Simulation summary

r2SCAN gives Y2HfNbSi2 (No. 115) an electronic density of states near the Fermi level (within about 0.2 eV) of 0.716 states/eV per atom, a Drude plasma energy ħω_p averaged over directions of 2.573 eV, an in-plane Drude plasma frequency of 2.852 eV, a ħω_p,c of 1.897 eV, an orientation-averaged ρλ product of 25.23 10⁻¹⁶ Ω m² and a ρλ perpendicular to the c-axis of 20.34 10⁻¹⁶ Ω m². PBEsol gives RbBrF6 (No. 166) (+3% biaxial (10-10) strain at constant perpendicular cell length) a ΔE vs. the undeformed cell of 2.610 meV/atom and a mean in-plane stress (negative in compression) of 0.738 GPa. r2SCANh+SOC predicts that TiAs2S6 (R3) has a computed energy gap of 2.11 eV. vdW-DF-cx gives ordered KNaS0.5Se0.5 (No. 99) (remark: doubtful) a hole effective mass (harmonic mean over directions) of 1.447 m₀. PBEsol predicts that GaAl5N5Sb (R3) has an electron effective mass m* of 0.20 m₀. SOGGA11 gives W2IrNi (No. 25) a transverse elastic wave velocity in the polycrystal of 2.705 km/s and an elastic Debye temperature θ_D of 368.9 K. PBEsol predicts that LaMoGeN (No. 129) has a crystallographic density D_x of 7.750 g/cm^3, an average nearest-neighbor distance ⟨d_NN⟩ of 2.181 angstrom, an a of 3.856 angstrom, a unit cell dimension c of 9.264 angstrom and an average nearest-neighbor distance at the 4-coordinate Mo site of 2.559 angstrom. r2SCANh predicts that Ga3As2Sb (No. 156) (in the unit cell of Al3As2Sb) has a computed direct band gap of 0.337 eV. HSE06 gives V4WRu (Cmmm) (-2% biaxial strain in the (001) plane) an electronic density of states near the Fermi level (within about 0.2 eV) of 0.380 states/eV per atom, a ΔE vs. the undeformed cell of 15.21 meV/atom and a mean in-plane stress (negative in compression) of -9.074 GPa. rVV10 predicts that Sn2PbGeSe2Te2 (No. 6) (ε_biax = -0.8% in the (001) plane) (remark: without LO-TO splitting) has a highest optical phonon frequency at Γ of 173 cm-1. rSCAN gives VCu (Pm-3m) an enthalpy of formation of 0.30 eV atom⁻¹. PET-OMat-S (machine-learned potential) gives Mg2ZrIn (No. 123) a bulk modulus B_0 of 62 GPa. TPSSh predicts that h-BN-type MgO (+1.5% biaxial (11-20) strain at constant perpendicular cell length) has a computed energy gap of 4.17 eV. Experiment gives unstrained MgO (Fm-3m) a band gap of 7.7 eV (direct, optical). BEEF-vdW gives Ca3Mg (No. 187) an enthalpy of formation of 0.04 eV atom⁻¹. WC predicts that Nb3N (No. 187) has an electronic density of states near the Fermi level (within about 0.2 eV) of 0.740 states/eV per atom and a Fermi velocity averaged over the Fermi surface of 3.904 10⁵ m/s. MS-B86bl predicts that MnV3P2 (I4mm) has a net spin moment of 0.58 μ_B/atom.